Q: What does GGA-PBEsol give for Ge3Hg3Se5Te [C2/m]?
A: The ΔH$_{f}$ is -0.1 eV/atom.

Task: estimate the PBEsol+D3(BJ) result for tetragonal Al1 Ga1 S4 Zn1 [I-4] (-1.2% biaxial strain in the (001) plane) (remark: doubtful).
Answer: hole effective mass m$_{h}$* harmonically averaged over directions 0.516 m_0

Q: What does r2SCAN meta-GGA give for trigonal Co4 Fe2 Mn1 Ni2 [P3m1] (on the lattice of MnFe2Co4Pd2)?
A: The DOS within ~0.2 eV of E$_{F}$ is 0.783 states/eV per atom, the electron spin polarization in an energy window around E$_{F}$ is -60.64 % and the largest atomic spin magnetic moment is 3.249 μ_B.

Q: What does r2SCAN meta-GGA give for ScHf2Fe9 [R-3m]?
A: The magnetization M is 1.5 Bohr magnetons per atom.

Task: estimate the HSE06 hybrid DFT result for trigonal Al1 As1 In1 P1 [P3m1] (+1.5% uniaxial strain along [1-100]).
Answer: theoretical energy gap 1.5 eV

Q: What does MN12-SX give for C8H14O4 [P1] (at 2 GPa)?
A: The theoretical energy gap is 6.9 eV.

Task: estimate the r2SCAN meta-GGA result for hexagonal Ru1 Sc6 Se2 [P-62m].
Answer: mass density 4.851 g/cm³, mean nearest-neighbour distance 2.792 Å, lattice parameter along the a axis 7.448 Å, c-axis length 3.768 Å and mean bond length between the Se site and its 9 nearest neighbours 2.924 Å

Task: estimate the rVV10 result for tetragonal Al1 Ga2 Mn5 [I4/mmm] (remark: not the ground state).
Answer: mean atomic volume 13 Å³ per atom

Q: What does WC give for orthorhombic tridymite (SiO2) [C2221] (-2% uniaxial strain along [100]) (remark: doubtful)?
A: The hole effective mass m$_{h}$* harmonically averaged over directions is 2.529 m_0.

Q: What does HSE06 hybrid DFT give for orthorhombic Hf2 O1 Sn1 [Fdd2] (at 6 GPa)?
A: The DOS within ~0.2 eV of E$_{F}$ is 0.172 states/eV per atom.

Q: What does GGA-PBEsol give for rhombohedral Ba1 La1 N1 O1 [R3m] (-2.4% biaxial strain in the (0001) plane, other dimensions held)?
A: The theoretical energy gap is 0.6 eV.

Q: What does GGA-PBEsol give for trigonal Hf1 O6 Sr1 Te1 [P312]?
A: The lowest zone-center optical phonon frequency (negative if imaginary) is 89.96 cm-1, the orientationally averaged electronic relative permittivity ε$_{r}$,∞ is 3.614, the mean long-wavelength refractive index is 1.901 and the optical anisotropy Δn (n$_{e}$ − n$_{o}$) is -0.241.

Task: estimate the DFT-LDA result for orthorhombic Br1 I2 Ti1 [Ama2] (remark: doubtful: the k-mesh, or the interpolation on it, may be too coarse).
Answer: DOS within ~0.2 eV of E$_{F}$ 1.149 states/eV per atom, electron spin polarization in an energy window around E$_{F}$ 83.20 % and largest atomic spin magnetic moment 0.531 μ_B

Task: estimate the r2SCAN meta-GGA result for Ta5Mn4Ni [P4/mmm] (at 4 GPa).
Answer: lattice parameter along the a axis 3.037 Å, c-axis length 15.15 Å, mass density 14.06 g/cm³, mean nearest-neighbour distance 2.621 Å, distance from tantalum to the closest atom in its first coordination shell 2.610 Å and distance from Ta to its farthest first-shell neighbor 2.642 Å

Q: What does LAK give for rhombohedral B13 P2 [R-3m]?
A: The DOS within ~0.4 eV of E$_{F}$ is 0.192 states/eV per atom.

Q: What does rev-vdW-DF2 give for monoclinic bismuth(III) bromide [P2$_{1}$/c] (-1% uniaxial strain along [010])?
A: The theoretical energy gap is 2.6 eV.